Simulation summary

[B3LYP-D4/C-PCM] first transition state in the aqueous cleavage of the W-O bond of WO2(OH)-OWO2OH (a cluster model of WO3) by acetic acid, 3 further explicit waters, etchant at 1 mol/L, a path on which the metal first binds the new group; at this point: W-O forms: W–O_LG distance (LG: leaving group) = 1.993 Å, magnitude of the imaginary wavenumber = 95 cm-1, forming W–O bond distance = 3.242 Å, ∠(forming bond, bond to LG) = 74 degrees
[r2SCAN] monoclinic zirconium dioxide, substitutional C impurity at the O site complexed with a substitutional Al impurity at the Zr site, charge +3, at a 3-fold site of O, C1 symmetry, local vibrational mode: the 3rd highest of 3 (remark: may lie within the host's longitudinal optical band): normalized kinetic energy distribution (KED) weight in the mode for a neighboring O atom 1.31 Å away from the defect's C = 0.34, normalized kinetic energy distribution (KED) weight in the mode for a neighboring O atom 1.27 Å away from the defect's C = 0.33, fraction of the mode's kinetic energy localized on the defect's C atom = 0.20, fraction of the mode's kinetic energy localized on the defect's Al atom = 0.09
[scalar-relativistic PBE0] isolated neutral Ru–Sn diatomic system, pair energy minus the sum of the isolated-atom energies, lowest state found (remark: not checked against measurements): two-body interaction energy at 1.4 Å separation = 43.64 eV, two-body interaction energy at 1.5 Å separation = 27.69 eV, two-body interaction energy at 1.6 Å separation = 17.15 eV, two-body interaction energy at 1.8 Å separation = 5.043 eV, two-body interaction energy at 2 Å separation = -0.064 eV, two-body interaction energy at 2.2 Å separation = -1.954 eV
[LAK on r²SCAN geometries] amorphous InGaZnO4 (a-InGaZnO4), Ga atom (bonded to 5 O; 3.75 Å from the defect) at interstitial H (charge -1; as H on metal; nearest metals Ga at 1.6 Å, In at 2.1 Å, In at 2.7 Å, Zn at 3.3 Å and In at 3.4 Å) (remark: such values missed their lab check; a learned potential made the glass; usually not the lowest form at this charge): ⁷¹Ga quadrupole coupling constant (C_Q) = 31.9 MHz
[RPBE//rev-vdW-DF2] dissociation of adsorbed AlHBr into AlBr* and H* on Al-terminated Al3Ti(110) (remark: this method puts whole depositions too far uphill): reaction energy relative to isolated adsorbed species, without coadsorbate interactions = 0.11 eV
[LAK on r²SCAN geometries] amorphous In-Ga-Zn-O (In:Ga:Zn = 5:1:3), In atom (bonded to 5 O; 3.89 Å from the defect) at an O vacancy holding two H (charge +2; as one H on metal and a hydroxyl; the missing O was bonded to 2 In and 1 Zn; nearest metals In at 2.0 Å, In at 2.1 Å, Zn at 2.3 Å, In at 3.2 Å and Zn at 3.3 Å) (remark: such values missed their lab check, which had only other elements; a learned potential made the glass): ¹¹⁵In nuclear quadrupole coupling constant (C_Q) = 151 MHz
[ωB97M-V//ωB97X-D3(BJ)] gas-phase bond cleavage in InCl2Br⁻ yielding InClBr + Cl⁻ (remark: not checked against measurements): 0 K dissociation energy = 2.52 eV
[r2SCAN] indium gallium oxide (amorphous, 1 In per 1 Ga), O atom (neighbours Ga at 1.83 Å (which has 3 O), In at 2.24 Å (6 O), In at 2.36 Å (7 O), In at 2.59 Å (6 O); 2.9 Å from the defect) at an O vacancy (charge +1; the missing O was bonded to 1 In and 2 Ga; nearest metals Ga at 1.7 Å, Ga at 1.7 Å, In at 2.6 Å, In at 3.6 Å and In at 3.9 Å) (remark: a learned potential made the glass; this form is never the stable one in HSE06): s-channel spin population in the atom's projector augmented-wave sphere = 0.005 electrons, p-electron spin moment of the atom within its PAW sphere = 0.108 electrons
[r²SCAN+rVV10] surface formed by adsorbing HCl on bare AlN(10-10) at an areal density of 9.7 nm⁻², periodic surface cell, 0.93 nm² in area (remark: a rebuilt layer, which a real surface needn't reach; from a provisional projection): mean ICOHP per H-N bond, added H with 1 N neighbors = -8.78 eV, avg. H-N bond order from ICOBI, added H on 1 N = 0.83
[PBEsol] YNiGe3 (Cmmm), r²SCAN meta-GGA geometry, axes labelled b, c, a from longest to shortest: ballistic-limit conductance per cross-sectional area, current crossing the (001) plane = 0.428 ×10¹⁵ S/m², ballistic-limit conductance per cross-sectional area, current crossing the (100) plane = 0.446 ×10¹⁵ S/m², ballistic-limit conductance per cross-sectional area, current crossing the (010) plane = 0.210 ×10¹⁵ S/m², ballistic-limit conductance per cross-sectional area, current crossing the (110) plane = 0.439 ×10¹⁵ S/m², ballistic-limit conductance per cross-sectional area, current crossing the (101) plane = 0.412 ×10¹⁵ S/m², ballistic-limit conductance per cross-sectional area, current crossing the (011) plane = 0.423 ×10¹⁵ S/m²
[PBEsol] 59° (-9 3 4)/(7 -1 -16) asymmetric grain boundary in C11b MoSi2 (remark: not checked against measurements): GB energy = 2.33 J/m²
[r²SCAN (VASP)] silicon carbide (SiC) (P6_3mc), As_C at a single Shockley stacking fault (1SSF) of type (3,1) on (0001), 4H polytype, Zhdanov notation read towards the Si face, charge state +1 (remark: not checked against measurements; uncertain by about 0.005 eV from the potential step across the fault): energy change on moving the guest from a bulk cubic site on its lower-energy side of the polar fault to the site nearest the fault plane (negative if bound) = 0.108 eV, energy change on moving the guest from a bulk cubic site on its lower-energy side of the polar fault to the lowest-energy site near the fault (negative if bound) = 0.007 eV
[RPBE//rev-vdW-DF2] BO(ads) on Mo(110) (remark: the same calculation in rev-vdW-DF2 missed its lab check): formation energy w.r.t. BH3(g) + H2O(g) + H2(g) = -1.99 eV
[LAK on r²SCAN geometries] amorphous In-Ga-Zn oxide (In:Ga:Zn = 1:2:1), O atom (bonded to 1 In, 1 Ga and 1 Zn at 1.82 to 2.12 Å), defect-free, quenched sample 1 (remark: such values missed their lab check; a learned potential made the glass): ¹⁷O NMR quadrupolar coupling parameter C_Q = 4.30 MHz
[r²SCAN on r²SCAN+rVV10 geometries] clean Ir(111), reacted BMe3 (split into C2H6B (on Ir) and CH3 (on Ir)), coverage 0.98 × 10¹⁴ cm⁻² (remark: other products may be lower): WF after adsorption = 4.72 eV
[r²SCAN on r²SCAN+rVV10 geometries] non-crystalline SiO2, one HF molecule, at the minimum-energy site of one simulation cell, centre 2.78 Å from the closest atom of the guest-free glass, closest contact H···O = 1.78 Å (remark: not checked against measurements; a learned potential made the glass): dissolution energy (referenced to the free gas, negative if favorable) = -0.39 eV
[PBE0-D3(BJ)/SMD//B3LYP-D4] the aqueous oxidation of the Si-Si bond of Si(SiH3)(OH)2-SiH3 (a cluster model of silicon) by H2O2 with F⁻, 3 further explicit waters, etchant at 1 mol/L, its parts already together, multistep oxidation (remark: this method missed its lab check; in ωB97M-V/SMD it lies below a neighboring minimum, so is no barrier from that side): first transition-state free energy with respect to infinitely separated reactants (silicon–oxygen bond formation and hydrogen transfer, 25 °C) = 53.5 kJ/mol
[r²SCAN-D4//ωB97X-D3(BJ)] the gas-phase ion-pair formation e⁻ + GeCl3I → GeCl2I⁺ + Cl⁻ + e⁻ (remark: not checked against measurements): thermodynamic energy threshold E_thr at 0 K = 8.23 eV
[rev-vdW-DF2] adsorbed AlF on Al/Rh-terminated RhAl(110) (remark: this method missed its lab check): chemisorption or physisorption energy (negative if bound) = -2.89 eV, formation energy w.r.t. Al(s) + HF(g) + H2(g) = -2.84 eV
[r²SCAN ΔSCF on r²SCAN+rVV10 geometries] β-Si3N4(0001) (6.0 NH2/nm², 6.0 NH/nm²), C atom (in C3H9HfO3; bonded to 3 H and O; one of 3 alike) of the adsorbed product of the step N-H* + Hf(OMe)4 → N-Hf(OMe)3* + MeOH, coverage 0.67 × 10¹⁴ cm⁻² (remark: not checked against measurements; the product may have lower forms): C 1s core-level shift vs. C bonded to 3 H and O in gaseous hafnium tetramethoxide = -1.99 eV, initial-state part of the C 1s shift (relative to C bonded to 3 H and O in gaseous Hf(OMe)4) = -0.99 eV, final-state (screening) part of the C 1s shift (relative to C bonded to 3 H and O in gaseous Hf(OMe)4) = -1.00 eV
[r²SCAN + Landauer transport] (30-32) twin boundary of TaN with the WC structure (remark: this method missed its lab check on pure metals' clean boundaries; a lower structure may exist; sensitive to the cell, as the crystal has few channels): area-specific resistance = 120 fΩ m², ⟨R⟩, average electron reflection probability = 79.6 %, Landauer conductance divided by cross-sectional area = 0.006624 ×10¹⁵ S/m²
[HSE06] oxygen vacancy (V_O) close to the interface between amorphous Al2O3 and amorphous InGaZn4O7, 3-coordinated site (all Al) in amorphous Al2O3, 3.0 Å away from interface 2 (remark: one site in one model; one charge is only metastable; this method missed its lab check; includes rebonding): E − EV of amorphous InGaZn4O7 for the vertical 0 → +1 transition = 0.89 eV, Franck-Condon shift in the final state of the 0 → +1 charge transition = 1.64 eV, mass-weighted distortion ΔQ (+1/0) = 4.4 amu^½ Å
[LDA on r²SCAN+rVV10 geometries] a free-standing (001) film of 6 cation layers cut from polar orthorhombic (Pca21) HfO2, polar axis c, 1×2 cell, with 1 × (F⁻ added on the positive face and O replaced by F on the negative face) per 52 Å² cell (remark: not checked against measurements; includes the effect of the field from its faces' net charge): area-normalized excess energy ΔE/2A (average of both faces, relative to the crystal and free HF and H2O at 0 K) = 1.729 J/m², relative energy ΔE with the bulk m-phase (P21/c) and isolated HF and H2O at 0 K as reference states = 519.8 meV per cation
[RPBE] single molybdenum adatom on Ru(0001) whose surface layer is a quarter Ge (remark: the same calculation in r2SCAN+rVV10 missed its lab check on metal adatoms; the added element's arrangement is assumed): adatom adsorption energy E_ads (gas-phase atom as zero, negative if bound) = -4.263 eV